First-principles data

optB88-vdW predicts that stannite Cu2ZnGeS4 in I-42m has a calculated widest DOS gap near the Fermi level EF of 0.582 eV and a calculated energy gap between occupied and unoccupied states of 0.582 eV. Experimentally, Cu2ZnGeS4 (I-42m) has a band gap of 2.25 eV (stannite, 300 K, direct).